PBE+U predicts that AgFeF4 (space group Cmmm) has a volume of 15.2 Å³/atom.